DFT results

Crystal  Space group  Case  Theory  Remark  Result
In7PAs4Sb2  R3m  neutral In vacancy (site 7 of 7), 42-atom cell, from the pure elements  DFT-HSE06  doubtful: it includes the strain energy of another functional's geometry  defect formation energy 4.41 eV
Al3PAsSb  C222_1, no. 20  Va(Sb)⁰, calculated in a cell of 24 atoms  DFT-r2SCAN  -  average outward relaxation of the first-neighbor shell around the defect -0.280 Å; maximum atomic displacement in the host lattice 0.430 Å
(11-20)-oriented BiRhBaO6 surface  P312, no. 149  d_slab = 5.4 Å  DFT-HSE06  -  computed minimum direct band gap 1.365 eV; maximum atom-resolved spin moment 0.000 Bohr magnetons
Sn2Zr6O  P4/mnc, no. 128  Sn(Zr)⁰ (14-fold site), 36-atom supercell, referenced to the pure elements  PET-OMAD-S (machine-learned potential)  doubtful: it relaxed to a cell whose proportions differ from the given one's by over 8%  defect formation energy 0.95 eV
CdY2Se4  I4_1/amd, no. 141  P(Se), on 1 of 16 sublattice sites  DFT-r2SCAN  doubtful: it includes the strain energy of another functional's geometry  ΔE_sub 2.84 eV
SnAuPd2  P4/mmm, no. 123  Cd(Sn), on 1 of 8 sublattice sites  DFT-HSE06  -  density of states within about 0.4 eV of the Fermi energy 0.346 states/eV per atom
Cd5S2SeTe2  Cm  neutral S vacancy (site 1 of 2), 30-atom cell, from the pure elements  DFT-r2SCAN  -  defect formation energy 3.07 eV
(010)-oriented AlGa2BAs4 surface  Cm, no. 8  d_slab = 3.8 Å  optPBE-vdW  -  CBM depth below vacuum 3.95 eV
Zn6Hf2Y  P6/mmm, no. 191  -  DFT-r2SCAN  -  cell parameter a 7.491 Å; lattice constant c 3.222 Å
(10-10)-oriented PtHfGe surface  P-62m, no. 189  d_slab = 17.4 Å  DFT-HSE06  -  density of states within about 0.2 eV of the Fermi energy 0.327 states/eV per atom
Cs6RbKAu4P4  Cm  -  DFT-r2SCAN  -  electron effective mass m* 0.42 m_e
Sn4CoSc  Fmmm, no. 69  Zn(Co), on 1 of 4 sublattice sites  SevenNet-0 (machine-learned potential)  -  ΔE_sub 0.52 eV
Sn2PtS6  C2/m  -  SevenNet-0+D3(BJ) (machine-learned potential)  -  cell volume per atom 20.7 Å³ per atom
IrMnTiGe  F-43m, no. 216  Ge(Ir)⁰, calculated in a cell of 32 atoms  DFT-PBEsol  -  net μ_spin per cell 0.926 Bohr magnetons; maximum atom-resolved spin moment 0.166 Bohr magnetons
Pt8W  I4/mmm, no. 139  -  DFT-PBEsol  -  ΔEf -0.21 eV/atom
HfZrO4 (hafnium zirconate)  I4_1/a, no. 88  -  WC  -  cell volume per atom 11.0 Å³ per atom